amorphous InGaZnO₄ with a low mass density of 4.75 g cm⁻³, O atom (neighbours Ga at 1.80 Å (which has 4 O), Ga at 1.86 Å (4 O), Ga at 2.27 Å (4 O); 2.59 Å from the defect) at an O vacancy (charge 0; the missing O was bonded to 2 In and 1 Ga; nearest metals Ga at 1.4 Å, In at 2.0 Å, In at 2.0 Å, Ga at 3.1 Å and Zn at 3.1 Å), broadening = 1 eV, energy calibrated to expt. ZnO peak
functional: r²SCAN with half a core hole
remark: not checked against measurements; a learned potential made the glass
σ_peak (O K-edge absorption, 1st of 2 peaks): 0.86 Mb
O K-edge XANES peak height (absolute cross section, 2nd of 2 peaks): 1.13 Mb

In-Ga-Zn oxide (amorphous, 3:2:1 metal atomic ratio), O atom (neighbours Ga at 1.96 Å (which has 5 O), In at 2.02 Å (5 O), In at 2.09 Å (6 O)), pristine, quenched model 1, 1 eV broadening, energies calibrated against the measured ZnO peak
functional: r²SCAN with half a core hole
remark: not checked against measurements; a learned potential made the glass
σ_peak (O K-edge absorption, 1st of 3 peaks): 0.72 Mb
O K-edge XANES peak height (absolute cross section, 2nd of 3 peaks): 0.81 Mb
oxygen K-edge X-ray absorption cross section at peak 3 of 3: 0.95 Mb

amorphous ternary oxide containing indium and zinc in a mole ratio of 1 to 2, O atom (neighbours Zn at 1.92 Å (which has 4 O), Zn at 1.95 Å (4 O), Zn at 1.96 Å (4 O), Zn at 2.01 Å (4 O)), pristine, quenched model 2, 1 eV broadening, energies calibrated against the measured ZnO peak
functional: r²SCAN with a full core hole
remark: not checked against measurements; a learned potential made the glass
σ_peak (O K-edge absorption, 1st of 4 peaks): 1.13 Mb
O K-edge XANES peak height (absolute cross section, 2nd of 4 peaks): 0.83 Mb
oxygen K-edge X-ray absorption cross section at peak 3 of 4: 0.51 Mb
O K-edge XAS intensity at the top of peak 4 of 4 (as a cross section): 0.40 Mb

amorphous In-Zn oxide (In:Zn = 1:5), O atom (neighbours Zn at 1.89 Å (which has 3 O), Zn at 1.95 Å (4 O), Zn at 2.10 Å (5 O), In at 2.19 Å (5 O)), defect-free, quenched sample 6, 1 eV broadening, energy scale calibrated to ZnO's measured peak
functional: r²SCAN with half a core hole
remark: not checked against measurements; a learned potential made the glass
σ_peak (O K-edge absorption, 1st of 4 peaks): 0.97 Mb
O K-edge XANES peak height (absolute cross section, 2nd of 4 peaks): 0.86 Mb
oxygen K-edge X-ray absorption cross section at peak 3 of 4: 0.80 Mb
O K-edge XAS intensity at the top of peak 4 of 4 (as a cross section): 0.86 Mb

amorphous In-Ga oxide (In:Ga = 1:2), O atom (neighbours Ga at 1.86 Å (which has 4 O), Ga at 1.87 Å (3 O), In at 2.27 Å (6 O); 2.2 Å from the defect) at an O vacancy (charge 0; the missing O was bonded to 1 In and 2 Ga; nearest metals Ga at 1.2 Å, In at 2.2 Å, Ga at 2.6 Å, Ga at 2.8 Å and Ga at 3.5 Å), 1 eV broadening, energy scale calibrated to ZnO's measured peak
functional: LAK with a full core hole on r²SCAN geometries
remark: not checked against measurements; a learned potential made the glass
σ_peak (O K-edge absorption, 1st of 3 peaks): 1.08 Mb
O K-edge XANES peak height (absolute cross section, 2nd of 3 peaks): 0.98 Mb
oxygen K-edge X-ray absorption cross section at peak 3 of 3: 0.61 Mb

amorphous ternary oxide containing gallium and zinc in a mole ratio of 1 to 1, O atom (neighbours Zn at 1.98 Å (which has 4 O), Zn at 1.98 Å (4 O), Zn at 2.01 Å (4 O), Zn at 2.03 Å (4 O); 2.69 Å from the defect) at an O vacancy (charge +2; the missing O was bonded to 1 Ga and 2 Zn; nearest metals Zn at 1.9 Å, Ga at 2.4 Å, Zn at 2.4 Å, Ga at 2.7 Å and Zn at 2.8 Å), broadening = 1 eV, energy calibrated to expt. ZnO peak
functional: r²SCAN with half a core hole
remark: not checked against measurements; a learned potential made the glass
σ_peak (O K-edge absorption, 1st of 3 peaks): 1.27 Mb
O K-edge XANES peak height (absolute cross section, 2nd of 3 peaks): 0.80 Mb
oxygen K-edge X-ray absorption cross section at peak 3 of 3: 0.61 Mb

amorphous ternary oxide containing indium and gallium in a mole ratio of 1 to 1, O atom (neighbours Ga at 1.87 Å (which has 4 O), Ga at 2.00 Å (5 O), In at 2.11 Å (4 O), In at 2.56 Å (5 O)), pristine, quenched model 5, 1 eV broadening, energies calibrated against the measured ZnO peak
functional: r²SCAN with half a core hole
remark: not checked against measurements; a learned potential made the glass
σ_peak (O K-edge absorption, 1st of 3 peaks): 0.78 Mb
O K-edge XANES peak height (absolute cross section, 2nd of 3 peaks): 0.82 Mb
oxygen K-edge X-ray absorption cross section at peak 3 of 3: 1.09 Mb

In-Ga-Zn oxide (amorphous, 2:1:3 metal atomic ratio), O atom (neighbours Zn at 1.83 Å (which has 3 O), Zn at 1.96 Å (4 O), Zn at 2.02 Å (4 O), In at 2.40 Å (6 O); 2.82 Å from the defect) at an O vacancy (charge +2; the missing O was bonded to 1 Ga and 3 Zn; nearest metals Zn at 2.2 Å, Ga at 2.2 Å, Zn at 2.2 Å, Zn at 2.6 Å and Ga at 3.2 Å), broadening = 1 eV, energy calibrated to expt. ZnO peak
functional: LAK with a full core hole on r²SCAN geometries
remark: not checked against measurements; a learned potential made the glass; includes a lasting rearrangement of the glass
σ_peak (O K-edge absorption, 1st of 6 peaks): 0.90 Mb
O K-edge XANES peak height (absolute cross section, 2nd of 6 peaks): 0.88 Mb
oxygen K-edge X-ray absorption cross section at peak 3 of 6: 0.85 Mb
O K-edge XAS intensity at the top of peak 4 of 6 (as a cross section): 0.51 Mb
O K-edge XAS intensity at the top of peak 5 of 6 (as a cross section): 0.38 Mb
O K-edge XAS intensity at the top of peak 6 of 6 (as a cross section): 0.44 Mb

In-Ga-Zn oxide (amorphous, 1:3:2 metal atomic ratio), O atom (neighbours Ga at 1.89 Å (which has 4 O), Zn at 1.93 Å (3 O), Ga at 1.96 Å (5 O); 2.99 Å from the defect) at an O vacancy (charge 0; the missing O was bonded to 2 Ga and 1 Zn; nearest metals Ga at 1.5 Å, Ga at 1.6 Å, Zn at 1.9 Å, Ga at 3.5 Å and Zn at 3.5 Å), broadening = 1 eV, energy calibrated to expt. ZnO peak
functional: r²SCAN with a full core hole
remark: not checked against measurements; a learned potential made the glass
σ_peak (O K-edge absorption, 1st of 4 peaks): 1.21 Mb
O K-edge XANES peak height (absolute cross section, 2nd of 4 peaks): 0.98 Mb
oxygen K-edge X-ray absorption cross section at peak 3 of 4: 0.72 Mb
O K-edge XAS intensity at the top of peak 4 of 4 (as a cross section): 0.42 Mb

amorphous ternary oxide containing indium and gallium in a mole ratio of 1 to 5, O atom (of a hydroxyl; neighbours Ga at 1.90 Å (which has 4 O), In at 2.27 Å (6 O), In at 2.35 Å (6 O); H at 0.972 Å; 0.97 Å from the defect) at interstitial H (charge +1; as a hydroxyl; nearest metals Ga at 2.3 Å, In at 2.6 Å, Ga at 2.7 Å, In at 2.9 Å and In at 2.9 Å), broadening = 1 eV, energy calibrated to expt. ZnO peak
functional: r²SCAN with half a core hole
remark: not checked against measurements; a learned potential made the glass
σ_peak (O K-edge absorption, 1st of 4 peaks): 1.13 Mb
O K-edge XANES peak height (absolute cross section, 2nd of 4 peaks): 1.19 Mb
oxygen K-edge X-ray absorption cross section at peak 3 of 4: 1.14 Mb
O K-edge XAS intensity at the top of peak 4 of 4 (as a cross section): 0.53 Mb

amorphous ternary oxide containing indium and gallium in a mole ratio of 2 to 1, O atom (neighbours Ga at 1.84 Å (which has 4 O), In at 2.06 Å (5 O), In at 2.10 Å (6 O)), lower-energy rearrangement of defect-free quenched sample 8, with a broadening of 1 eV, photon energies calibrated to the peak measured for ZnO
functional: r²SCAN with half a core hole
remark: not checked against measurements; a learned potential made the glass
σ_peak (O K-edge absorption, 1st of 2 peaks): 0.68 Mb
O K-edge XANES peak height (absolute cross section, 2nd of 2 peaks): 1.27 Mb

amorphous ternary oxide containing indium and zinc in a mole ratio of 5 to 1, O atom (neighbours In at 2.09 Å (which has 5 O), In at 2.11 Å (6 O), In at 2.15 Å (6 O)), pristine, quenched model 4, 1 eV broadening, energies calibrated against the measured ZnO peak
functional: LAK with a full core hole on r²SCAN geometries
remark: not checked against measurements; a learned potential made the glass
σ_peak (O K-edge absorption, 1st of 2 peaks): 0.85 Mb
O K-edge XANES peak height (absolute cross section, 2nd of 2 peaks): 0.81 Mb